We ran MACE-MPA-0 (machine-learned potential) on Ga6Te3S2 (C2/m) and found that its volume is 23 Å³/atom.
When orthorhombic FH₂K₃ (Immm) is calculated with r2SCAN+rVV10, the volume is 21 Å³/atom.
When MgLaSn (I4/mmm) is calculated with DFT-PBEsol, the volume is 28 Å³/atom.
We ran MACE-MPA-0 (machine-learned potential) on monoclinic AgCo₁₄Rh (Cm) and found that its volume is 12 Å³/atom.
We ran DFT-r2SCAN on monoclinic AlInPSb (P2₁/m) and found that its volume is 23 Å³/atom.
When orthorhombic LaN₂OTa (Pmc2₁) is calculated with MACE-MPA-0 (machine-learned potential), the volume is 14 Å³/atom.
We ran PET-OMat-S (machine-learned potential) on cubic Fe₆GaGe (Fm-3m) and found that its volume is 12 Å³/atom.
When rhombohedral Ca₂O₆PbZr (R3) is calculated with DFT-r2SCAN, the volume is 14 Å³/atom.
We ran DFT-r2SCAN on rhombohedral LuO₃Y (R-3) and found that its volume is 14 Å³/atom.
When tetragonal Br₅Cs₂HfI (I4mm) is calculated with vdW-DF-cx, the volume is 37 Å³/atom.
We ran r2SCAN+D3(BJ)-ATM on Ti4RhPd (P4/mmm) and found that its volume is 15 Å³/atom.
We ran SG4 on orthorhombic C₂LuMn₂ (Fddd) and found that its volume is 11 Å³/atom.
We ran MACE-MPA-0 (machine-learned potential) on trigonal IKO₆Pt (P312) and found that its volume is 16 Å³/atom.
We ran DFT-PBEsol on monoclinic Cd₄SSeTe₃Zn (Cm) and found that its volume is 29 Å³/atom.
We ran r2SCAN+SOC on rhombohedral Ag₅CuSn₆ (R-3) and found that its volume is 22 Å³/atom.
When orthorhombic NdPb₂Pd (Cmcm) is calculated with DFT-PBEsol, the volume is 26 Å³/atom.
We ran SevenNet-l3i5 (machine-learned potential) on MgTi3O6 (R-3) and found that its volume is 11 Å³/atom.
When rhombohedral Ge₂Mn₃ (R-3m) is calculated with DFT-r2SCAN, the volume is 15 Å³/atom.
We ran SevenNet-0 (machine-learned potential) on SrCuO2 (Cmmm) and found that its volume is 14 Å³/atom.
When ZrPd2Sn (Fm-3m) is calculated with HISS, the volume is 18 Å³/atom.
When rhombohedral ordered Si₀.₁₂₅Ge₀.₈₇₅N₂ (R-3) is calculated with DFT-PBEsol, the volume is 8 Å³/atom.
When monoclinic As₂Ga₆NP₃ (Pm) is calculated with DFT-r2SCAN, the volume is 19 Å³/atom.
When rhombohedral Co₃FeNbZr (R3m) is calculated with PET-OMat-S (machine-learned potential), the volume is 13 Å³/atom.
We ran DFT-PBEsol on rhombohedral AlCo₂Ni (R3m) and found that its volume is 11 Å³/atom.
We ran WC on tetragonal BiGa₂Sn₂ (I4/mmm) and found that its volume is 25 Å³/atom.
We ran DFT-r2SCAN on monoclinic Ag₃AuIn₃Ni₂Pd₆ (Cm) and found that its volume is 17 Å³/atom.
When triclinic CoNi₃Pd₂Sn₈ (P1) is calculated with DFT-PBEsol, the volume is 18 Å³/atom.
When monoclinic HgSSe₃Zn₃ (Cm) is calculated with DFT-PBEsol, the volume is 23 Å³/atom.
When MnFe8Pd3 (Pmmm) is calculated with SevenNet-0 (machine-learned potential), the volume is 13 Å³/atom.
When Ti3CuZn2 (P4/mmm) is calculated with r2SCAN+D3(BJ), the volume is 14 Å³/atom.
When MgZrO3 (R3c) is calculated with DFT-PBEsol, the volume is 11 Å³/atom.
We ran SevenNet-0 (machine-learned potential) on hexagonal BrHOSr (P6₃mc) and found that its volume is 21 Å³/atom.